crystal	symmetry	system	theory	remark	result
HgPb₃S₂Se₂	Pmm2, No. 25	-	DFT (PBEsol)	-	lowest optical-branch frequency at the BZ center (negative for an imaginary mode) 14.77 1/cm
InS	Pnnm, No. 58	+0.5% biaxial strain in the (001) plane	r2SCAN meta-GGA	-	lowest optical-branch frequency at the BZ center (negative for an imaginary mode) 41.97 1/cm; average high-frequency dielectric constant 7.796; directionally averaged long-wavelength refractive index 2.792
InGa₂Si	Pmmm, No. 47	-	HSE12	doubtful: the k-mesh, or the interpolation on it, may be too coarse	DOS near E_F (about ±0.2 eV) 0.364 states/eV per atom; average Fermi velocity 9.681 10⁵ m/s
Sn2GeSi5	Cmm2	-	SCAN+rVV10	-	V/N 23 Å³/atom
CdSiP₂ chalcopyrite	-	+1.5% uniaxial strain along [100]	N12	-	elastic strain energy 1.149 meV atom⁻¹; uniaxial stress (tension positive) 1.300 GPa
W₃Ir	Pm3̄n, No. 223	on the lattice of Cr3Ir	r2SCAN-L	-	DOS near E_F (about ±0.2 eV) 0.695 states/eV per atom
ordered In₀.₅Al₀.₅P	I4̄2d, No. 122	+1.5% biaxial strain in the (001) plane	GFN1-xTB (tight binding)	-	elastic strain energy 3.006 meV atom⁻¹; mean biaxial stress (tension positive) 1.326 GPa
Y₃AuAl₃Ge₂	P6̄2m, No. 189	-	PET-MAD-S 1.6 (machine-learned potential)	-	elastic modulus C44 61.62 GPa; ν_H 0.270; polycrystalline longitudinal sound velocity 4.806 km s⁻¹; polycrystalline transverse sound velocity 2.698 km s⁻¹; Debye temperature derived from elastic moduli 328.0 K
Fr₂AgGaF₆	Fm3̄m, No. 225	-0.75% biaxial strain in the (111) plane	r2SCAN meta-GGA	-	calculated minimum vertical band gap 3.348 eV
NaGaPbO₄	I4̄, No. 82	on the lattice of NaGaGeO4	DFT-LDA	doubtful: it relaxed to a cell whose proportions differ from the given one's by over 8%	calculated VBM–CBM gap 1.4 eV
ordered Mg₀.₅Zn₀.₅PbAs₂	I4̄, No. 82	-	AM05	doubtful: it includes the strain energy of another functional's geometry	ΔE_f 0.0 eV atom⁻¹
CuSiP₂	I4̄2d, No. 122	-	HSE06 hybrid DFT	-	lowest optical-branch frequency at the BZ center (negative for an imaginary mode) 99.19 1/cm
YCuSi	P6̄m2, No. 187	-	r2SCAN meta-GGA	doubtful: it relaxed to a cell whose proportions differ from the given one's by over 8%	ΔE_f -0.7 eV atom⁻¹
KHBr₂	P6₃/mmc, No. 194	-	r2SCAN+D3(BJ)	-	V/N 35 Å³/atom
MgSc₂ZrN₄	I4̄2m, No. 121	-	HSE06 hybrid DFT	-	V/N 14 Å³/atom
Heusler TiCu₂Al	-	-	HISS	without LO-TO splitting	maximum zone-center phonon frequency (no LO-TO splitting) 300 1/cm
Cr₂GaC	C2/m, No. 12	-	HSE06 hybrid DFT	doubtful	V/N 13 Å³/atom
Na₂YAgI₂Br₄	P1, No. 1	-	r2SCAN meta-GGA	-	polycrystalline transverse sound velocity 1.273 km s⁻¹; Debye temperature derived from elastic moduli 131.9 K
In₅Ga₂Sb₃As₄	R3m, No. 160	-1.2% uniaxial strain along [0001]	r2SCAN meta-GGA	-	elastic strain energy 1.236 meV atom⁻¹; uniaxial stress (tension positive) -1.113 GPa
AuCuGa	P3m1	-	r2SCAN meta-GGA	-	ΔE_f 0.0 eV atom⁻¹
BeGeSb2	I-42d	-	optPBE-vdW	-	ΔE_f 0.0 eV atom⁻¹
Y₃Au₂Ga	P4/mmm, No. 123	+0.75% uniaxial strain along [100]	DFT-LDA	-	DOS near E_F (about ±0.2 eV) 0.610 states/eV per atom; elastic strain energy 0.321 meV atom⁻¹; uniaxial stress (tension positive) 0.559 GPa
Hf₂Zr₄Ga₃N₃	P1, No. 1	-	DFT (PBEsol)	-	polycrystalline longitudinal sound velocity 5.835 km s⁻¹; polycrystalline transverse sound velocity 3.436 km s⁻¹; Debye temperature derived from elastic moduli 454.0 K
ordered Pb₂HgSeTe₀.₅S₁.₅	C2, No. 5	-	DFT (PBEsol)	-	calculated VBM–CBM gap 0.3 eV
K3La2YTe6	C2/m	-	DFT (PBEsol)	-	V/N 37 Å³/atom
HfSiCSn	R3m, No. 160	on the lattice of GeSiCSn	r2SCAN meta-GGA	-	lowest optical-branch frequency at the BZ center (negative for an imaginary mode) -170.8 1/cm
Ca2Zn2O2SeTe	P3m1	-	HSE06 hybrid DFT	-	calculated VBM–CBM gap 1.9 eV
Ca₂Rh	Fm3̄m, No. 225	-	PET-OMAD-S (machine-learned potential)	-	V/N 26 Å³/atom
Ti₂Si₃C₅	P3m1, No. 156	-	evGW0@r2SCAN	-	calculated VBM–CBM gap 1.4 eV
ScNbV4	F-43m	-	HSE06 hybrid DFT	-	ΔE_f 0.2 eV atom⁻¹
CuMg₂GaS₄	I4̄, No. 82	-	r2SCAN meta-GGA	without LO-TO splitting	maximum zone-center phonon frequency (no LO-TO splitting) 361 1/cm
MgYNO	P4/mmm	-	DFT-LDA	doubtful: it includes the strain energy of another functional's geometry	ΔE_f -2.4 eV atom⁻¹